First-principles data

crystal	symmetry	functional	result
Nb7Mo5	Cmmm	DFT-r2SCAN	ρ_calc 9.25 g/cm³; ΔE vs. competing phases 37 meV per atom; atomization energy per atom 6.16 eV/atom; Fermi-level density of states 0.70 per eV per atom
CdGa4SSb4	No. 160	r2SCAN+rVV10	ρ_calc 5.44 g/cm³; ΔE vs. competing phases 8 meV per atom; atomization energy per atom 3.09 eV/atom